{"formula": "w-GaN(0001) capacitor (Ag(111) electrodes, shorted, V = 0)", "case": "8 cation planes thick, fcc Ag strained to fit the film, abrupt single-domain model", "xc": "RPBE on r2SCAN+rVV10 geometries", "remark": "the same calculation in HSE06 missed its lab check; in GaN, electron barriers came out too high and hole barriers too low", "electron barrier height for polarization directed away from the interface [eV]": 1.62, "n-type SBH (polarization into the interface) [eV]": 0.80, "φ_Bp at the interface where P points from the electrode into the film [eV]": 0.43, "hole barrier height for polarization directed toward the interface [eV]": 1.25}
{"formula": "shorted metal-ferroelectric-metal structure of Pca2_1 Hf₀.₅Zr₀.₅O₂(001) with W(110) as top and bottom electrodes", "case": "8 cation planes thick, ordered alloy, bcc W strained to fit the film, abrupt single-domain model, polarization counted from cubic fluorite, with Ti in place of all the outermost cations at its top interface, polarized away from the top interface", "xc": "PBEsol with a finer k-mesh on r2SCAN+rVV10 geometries", "remark": "the same calculation in HSE06 missed its lab check", "electron barrier height for polarization directed away from the interface [eV]": 1.54, "n-type SBH (polarization into the interface) [eV]": 1.68, "φ_Bp at the interface where P points from the electrode into the film [eV]": 2.53, "hole barrier height for polarization directed toward the interface [eV]": 2.39}